hybrid DFT (HSE06) gives H on N's site in Ta3N5 (space group Cmcm) (on the 8f site with 3 Ta neighbours at a mean 2.01 Å) a r_min(H–Ta), charge state q = +2 of 2.10 Å and a H dopant offset from the lattice site at q = +2 of 0.10 Å.